First-principles data

Q: What does HISS give for C substituting for Si close to the interface between SiO$_2$ and 4H-SiC(11$\bar{2}$0) (0.9 Å into the 4H-SiC from interface 1, at a site bonded to 3 C + 1 O) (remark: one site in one model; the same calculation in HSE06 missed its lab check)?
A: The transition level above valence band of 4H-SiC (+1/0) is 0.07 eV and the transition level above valence band of 4H-SiC (0/-1) is 3.49 eV.